Computed values

Calculations on the C_Si defect near the polar-face SiO2/4H-SiC interface (0.8 Å deep in 4H-SiC, interface 1, Si-face (0001) 4H-SiC/SiO2) with TASK (remark: one site in one model; a metastable level in HSE06; includes a wider rearrangement of the stack; its depth differs with its charge; the same calculation in HSE06 missed its lab check) yield a thermodynamic charge-state transition energy (+2/+1) measured from the valence band top of 4H-SiC of 0.30 eV and a thermodynamic charge-state transition energy (+1/0) measured from the valence band top of 4H-SiC of 0.02 eV.